crystal  case  method  mean silicon-carbon bond length to the surface before the kick [Å]
bare 4H-SiC(11-20)  recoil ejection of Si from the surface, Si knocked outward at 0° to the surface normal, starting 0.23 Å below the highest atom, 3 Si-C bonds to the substrate, 1.07 nm² supercell at 0 K  r²SCAN  1.79